## reaction 1/2 [Cu(Me-amd)]2(g) → Cu(s) + CH3CHNCH3(g) + HCN(g) + 1/2 H2(g), Me-amd: N,N'-dimethylacetamidinate
RPBE//rev-vdW-DF2 results
remark: this method missed its lab check, putting depositions too far uphill
reaction energy (electronic): 0.99 eV
Gibbs free energy of reaction at 200 °C and 1 bar partial pressure of each gas: -0.76 eV
Gibbs free energy of reaction at 300 °C and 1 bar partial pressure of each gas: -1.07 eV
Gibbs free energy of reaction at 400 °C and 1 bar partial pressure of each gas: -1.38 eV

## HfO₂ in the amorphous state, reaction Hf-O + HCl → Hf-Cl + H-O of one molecule with one Hf-O bond, avg. over 3 typical bond sites
r2SCAN on r2SCAN+rVV10 geometries results
remark: the same calculation in r2SCAN+rVV10 missed its lab check on reaction energies; a learned potential made the glass; the search is unsure in glasses with a metal; many such bonds gave no path; at some sites the attacked bond doesn't fully break; at some sites it includes a lasting rearrangement of the glass
ΔEr with respect to the isolated gas molecule and the empty glass host (exothermic if < 0): 2.08 eV

## clean α-Al₂O₃(0001), F atom (in C2F3O2; bonded to C; one of 2 alike) of reacted CF3COOH (split into C2F3O2 (on Al) and H (on O)), adsorption density 0.73 nm⁻²
PBEsol ΔSCF on r2SCAN+rVV10 geometries results
remark: not checked against measurements; other products may be lower
F 1s BE shift (reference: F attached to C in CF₃COOH vapor): -0.60 eV

## F at the coincidence-lattice interface between Rh(111) and Si-terminated 3C-SiC(111), one solute atom per 0.75 nm², with SiC strained 0.7% and 0.7% to fit a 4:3 surface-cell match at 30° rotation
r2SCAN results
remark: not checked against measurements; an idealized interface, with no sites tried inside the SiC
segregation energy at the preferred site with respect to the substitutional position in bulk Rh (negative = exothermic): -2.29 eV

## a-SiO₂ with a surface OH coverage of 4.1 per nm², reaction Mo(CO)6 → Mo(CO)5* + CO at a full inhibitor layer of butyl(dimethylamino)dimethylsilane (bound by SiMe2(nBu)(NMe2) + H* → SiC6H15* + C2H7N; 2.1 per nm²), at a gas pressure of 10 Pa, in a 1.45 nm² simulation cell
transition-state theory on optB88-vdW//r2SCAN+rVV10 results
remark: not checked against measurements; one patch of a glass that a learned potential made; the slab has a lower form; with estimated vibrations
log10 of the net rate per site in s⁻¹ at 150 °C, ignoring competing reactions: -13.4
log10 of the net rate per site in s⁻¹ at 250 °C, ignoring competing reactions: -10.9
log10 of the net rate per site in s⁻¹ at 350 °C, ignoring competing reactions: -9.2

## an isolated pair of neutral Sc and Cu atoms, lowest electronic state found, classical scattering by the repulsive part of the potential, by centre-of-mass energy
scalar-relativistic CCSD(T) results
remark: not checked against measurements; less sure, as one determinant describes the pair poorly
momentum-transport cross section for collisions at 100 eV: 3.20 Å²
momentum-transport cross section for collisions at 300 eV: 1.91 Å²
momentum-transport cross section for collisions at 1000 eV: 1.02 Å²
momentum-transport cross section for collisions at 3000 eV: 0.520 Å²

## GaAl7N8 (Cm), Cl on N's site, an ordered alloy, on the 4b site with 3 Al + 1 Ga neighbours at a mean 1.90 Å, in the growth that favours it most, with chemical potentials relative to the elements of -1.82 eV for Cl and -1.3 eV for N
r2SCAN with HSE06 band edges results
remark: a lower state may be missing; not converged with the cell's size; not checked against measurements
defect formation energy at the valence band maximum (q = +2): -1.42 eV
defect formation energy at the valence band maximum (q = 0): 7.53 eV
energy of defect formation with the Fermi level at the gap centre: 3.81 eV

## InGaZnO4 (P2/m), Al on Ga's site next to N on O's site, with its cations ordered, in its lowest form at each charge
DD-r2SCAN results
remark: the pair may not be bound; not checked against measurements
relaxation volume in charge state 0: -0.8 Å³

## gaseous Hf(NMe2)2(OH)2, name: bis(dimethylamido)dihydroxohafnium
binary-encounter-Bethe (BEB) theory on Hartree-Fock orbitals with an ωB97M-V threshold results
remark: not checked against measurements; Hartree-Fock's electronic state may differ from DFT's
rate coefficient for ionization by electron impact (Maxwell–Boltzmann distribution, k_BT_e = 2 eV): 7.5e-16 m³/s
rate coefficient for ionization by electron impact (Maxwell–Boltzmann distribution, k_BT_e = 3 eV): 4.9e-15 m³/s
rate coefficient for ionization by electron impact (Maxwell–Boltzmann distribution, k_BT_e = 5 eV): 2.9e-14 m³/s
rate coefficient for ionization by electron impact (Maxwell–Boltzmann distribution, k_BT_e = 10 eV): 1.5e-13 m³/s

## reaction Ru(tmm)(CO)3* → Ru(tmm)(CO)2* + CO* on Ru(0001) precovered with 7.5 NH per nm², 1.59 nm² cell, tmm: trimethylenemethane
RPBE//rev-vdW-DF2 results
remark: the barrier may be too high, as the path starts above the reactants' lowest state; an earlier saddle may be higher; the clean surface's value is doubtful
transition-state energy relative to that on the clean surface, both referenced to the gas phase: 1.64 eV

## F at the Σ3 (111)[1-10] symmetric tilt grain boundary in fcc Rh, one solute atom per 0.75 nm²
PBEsol results
remark: only its sign in r2SCAN was checked against measurements
Rice-Wang change in cleavage work per impurity atom (negative when embrittling), impurity at its minimum-energy site on either cleaved surface: -3.77 eV

## gas-phase metathesis RuOF₄ + SiH₃N(CH₃)₂ → RuO(N(CH₃)₂)F₃ + SiH₃F
r2SCAN-D4//ωB97X-D3(BJ) results
remark: not checked against measurements
enthalpy of activation at 298 K (singlet pathway, from separated reactants): -103.6 kJ/mol

## BCl₂* on B-precovered Mo(110), 23.2 B nm⁻², slab cell with a surface area of 1.12 nm²
rev-vdW-DF2 results
remark: this method missed its lab check on clean surfaces; an adsorbed state may be short-lived
change in adsorption energy relative to the clean surface (positive = weaker binding): 0.55 eV

## amorphous Ga2O3, O atom (bonded to 3 Ga at 1.83 to 1.89 Å), defect-free, quenched sample 4
LAK on r2SCAN geometries results
remark: such values missed their lab check; a learned potential made the glass
C_Q (e²qQ/h) of ¹⁷O: 6.19 MHz

## HfCl₄/Si₀.₅Ge₀.₅(100) with OH bonded to the dimer Si and H bonded to the dimer Ge, alternating from side to side along the row, molecular adsorption, coverage 0.82 nm⁻²
ωB97M-V//r2SCAN+rVV10 results
remark: not checked against measurements; one random arrangement of the alloy
E_ads (negative for stable adsorption): -1.36 eV

## gas-phase elimination of an atomic hydrogen anion from HN₃⁻ to leave NNN, parent molecule: hydrazoic acid
ωB97M-V//ωB97X-D3(BJ) results
remark: not checked against measurements; the ion is at best metastable
0 K dissociation energy: 2.96 eV

## cubic Al₃Sc (Pm-3m, no. 221), Zr_Al at the (111) APB, rigid-body shift (1/2)[1-10]
r2SCAN results
remark: not checked against measurements
segregation energy at the site closest to the fault plane (negative = bound): -0.379 eV
minimum segregation energy among sites near the fault, negative if attractive: -1.768 eV
change in fault energy per 1% of sites, estimated for a dilute random solid solution: -30.8 mJ/m²

## amorphous oxide with a metal composition of In:Ga:Zn = 2:1:1, Ga atom (bonded to 6 O; 3.88 Å from the defect) at an O vacancy (charge +2; the missing O was bonded to 2 Ga and 1 Zn; nearest metals Zn at 2.0 Å, Ga at 2.2 Å, Ga at 2.3 Å, Ga at 2.5 Å and Ga at 3.3 Å)
r2SCAN results
remark: not checked against measurements; a learned potential made the glass; without the cell's charged background, about 0.2 eV higher per unit of positive charge; with the core hole its sign may differ
initial-state chemical shift of the Ga 1s binding energy from its mean in the defect-free film: 0.18 eV
initial-state Ga 1s core-level binding energy shift relative to the same atom in the defect-free structure: 0.11 eV

## the reaction CH3NH2* → CH3NH* + H* on Al/Rh-terminated RhAl(110)
harmonic transition-state theory on optB88-vdW//rev-vdW-DF2 results
remark: the same calculation in rev-vdW-DF2 missed its lab check on barriers
log10 k_fwd (s⁻¹) at 200 °C: 3.4
log10 k_fwd (s⁻¹) at 300 °C: 5.1
log10 k_fwd (s⁻¹) at 400 °C: 6.2
log10 of the reverse rate coefficient in s⁻¹ per surface site at 300 °C, for unit coverages of the reacting species: 4.2
log10 of the reaction probability per gas-surface collision at 300 °C: -2.4

## homolytic cleavage of the Cr–Br bond in gaseous CrBr
r2SCAN-D4//ωB97X-D3(BJ) results
remark: not checked against measurements; includes a large, rough spin-orbit shift
dissociation energy at 0 K: 3.28 eV

## P-for-Al substitution at the Σ9 (221)[1-10] STGB of CsCl-type NiAl, solute on the Al site 0.2 Å away from the interface plane, boundary area of 0.74 nm² per solute atom
r2SCAN results
remark: not checked against measurements
solute segregation energy, referenced to a substitutional site in bulk NiAl (negative values favour segregation): -1.03 eV

## dysprosium-doped wurtzite AlN (33.3% of cation sites), zero stress, single Al₃₂Dy₁₆N₄₈ SQS, lowest-energy unconstrained switching path found, 48 f.u. reversed
HSE06 on r2SCAN+rVV10 geometries results
remark: 4f levels left out
calculated band-gap energy (at the transition state): 3.61 eV

## pristine Co(0001), ordered monolayer of the sulfonic acid C4H10O3S (R-SO3H → RSO3* + ½ H2, R = butyl), 3.17 molecules per square nanometre, with 1 in the computational cell
r2SCAN+rVV10 on rev-vdW-DF2 geometries results
remark: this kind of calculation missed its lab check; such changes were mostly too negative
change in work function after coating (Δφ): -2.16 eV

## layered hexagonal (held flat) ZnO with Cd on 25% of the cation sites, stress-free, one quasi-random Zn36Cd12O48 cell
r2SCAN results
remark: not checked against measurements
cell parameter a: 3.518 Å
c-axis length: 4.581 Å